First-principles data

Within DFT (r2SCAN), HfMnO₄ (P2₁/c, #14) is found to have a magnetic moment of 0.00 μB/atom.
Experiment gives PbCO3 (cerussite, Pnma) at ambient pressure a density of 6.55 g/cm³ (from specific gravity). Within r2SCAN+rVV10, PbCO3 (Pmmn) (at 2 GPa) is found to have a lattice constant a of 4.989 Å, a lattice constant b of 5.213 Å, a lattice constant c of 4.498 Å, a density of 7.585 g/cm³, a mean distance to the nearest neighbour of 1.557 Å and a shortest distance from C to its first shell of neighbours of 1.287 Å.
Within DFT (PBEsol), Ta₄VW (Pmma, #51) is found to have a volume of 16.6 Å³/atom.
Within optB88-vdW, Ti₂MoPd (P4/mmm, #123) is found to have a bulk modulus of 168 GPa.
Within DFT (r2SCAN), K₂SF₂Cl₄ (I4/mmm, #139) is found to have an electron effective mass of 0.81 m_e.
zinc blende SiC was studied in DFT (LDA), where its energy relative to the P63mc structure equals 1.10 meV/atom.
Within DFT (PBEsol), BeHgPbSe₄ (I4̄, #82) is found to have a shear modulus (Hill average) of 15.41 GPa, a Young's modulus (Hill average) of 40.25 GPa, an elastic constant C11 of 45.93 GPa, an elastic constant C12 of 23.95 GPa, an elastic constant C13 of 31.04 GPa and an elastic constant C33 of 50.10 GPa.
Within DFT (PBEsol), InScZnO₄ (R3m, #160) (remark: without LO-TO splitting) is found to have a highest zone-center phonon of 625 cm-1.
Within WC, CuCdGe2As4 (I-4) (+1.2% biaxial strain in the (001) plane) (remark: doubtful: the average over energy may be far from the value at the Fermi level itself, and can even change the other way) is found to have a density of states within about 0.2 eV of the Fermi level of 0.472 states/eV per atom.
La₂Cu₂CSi₂ (C2/m, #12) was studied in DFT (r2SCAN), where its volume equals 18.1 Å³/atom.
Within DFT (PBEsol), CuVO₃ (Im3̄, #204) is found to have a density of states within about 0.4 eV of the Fermi level of 0.523 states/eV per atom.
Within DFT (PBEsol), Ge₅SnS₅Se (P3m1, #156) (at 6 GPa) is found to have a theoretical band gap of 0.00 eV.